trigonal FeCoSi (space group #164), transition: Curie by PBE linear response → Weiss temperature from linear-response exchange parameters 901 K, spin-wave bandwidth (linear response) 713 meV, linear-response spin-wave stiffness constant 393 meV Å²
trigonal aluminum arsenite (space group #163) by r2SCAN+D4 → magnetic moment 0.0 Bohr magnetons per atom